DFT results

HgSnCl$_2$ in R-3m; r2SCAN+rVV10; electron mass (in the ab plane) 0.39 m_e; electron mass (along c) 0.77 m_e